{"formula": "ordered W0.5Mo0.5TiC2", "sg": "R3m", "xc": "r2SCAN", "enthalpy of formation [eV/atom]": -0.51}
{"formula": "CuGaMg", "sg": "I4mm", "xc": "PBEsol", "enthalpy of formation [eV/atom]": -0.10}
{"formula": "CuMgP", "sg": "P-62m", "xc": "PBEsol", "enthalpy of formation [eV/atom]": -0.46}
{"formula": "AuSiSn2Sr", "sg": "I4mm", "xc": "PET-OMat-S (machine-learned potential)", "enthalpy of formation [eV/atom]": -0.41}
{"formula": "Mg2Pb4TeSSe4", "sg": "C2/m", "xc": "PET-MAD-S 1.6 (machine-learned potential)", "enthalpy of formation [eV/atom]": -0.86}
{"formula": "HS2Ta", "sg": "R3m", "xc": "MACE-MPA-0+D3(BJ) (machine-learned potential)", "enthalpy of formation [eV/atom]": -1.00}
{"formula": "ordered Cs0.5Rb0.5SrP", "sg": "P4mm", "xc": "HSE06", "enthalpy of formation [eV/atom]": -0.78}
{"formula": "CsRbPb2Br6", "sg": "Pmn21", "xc": "r2SCAN", "enthalpy of formation [eV/atom]": -1.60}
{"formula": "ordered SrSe0.5Te0.5", "sg": "R-3m", "xc": "HSE06", "remark": "doubtful: it includes the strain energy of another functional's geometry", "enthalpy of formation [eV/atom]": -2.09}
{"formula": "BiNa3O9Ta2", "sg": "P-3m1", "xc": "HSE06", "enthalpy of formation [eV/atom]": -2.13}
{"formula": "YAu5As", "sg": "P4/mmm", "xc": "HSE06", "remark": "doubtful: it includes the strain energy of another functional's geometry", "enthalpy of formation [eV/atom]": -0.25}
{"formula": "AgScO2", "sg": "P63/mmc", "xc": "r2SCAN", "enthalpy of formation [eV/atom]": -2.53}